a hybrid's calculation of iron's light (HSE06 ΔSCF on r2SCAN+U's structure) run on Sr2MgTeO6 (I4/m), ion: Fe3+, site: Mg finished: emission energy E_em of trivalent iron = 1.37 eV